Compound  Space group  Theory  Formation energy [eV per atom]
monoclinic Rb2Zn3(SeO3)4  P2_1/c  r²SCAN  -1.33